Computed values

- Pt solute at the Σ5(210)[001] STGB in fcc Cu, Cu substitutional site, 1.1 Å off the boundary plane, 1 solute/0.86 nm²: r2SCAN (remark: this method missed its lab check) solute segregation energy, referenced to a substitutional site in bulk Cu (negative values favour segregation) 0.13 eV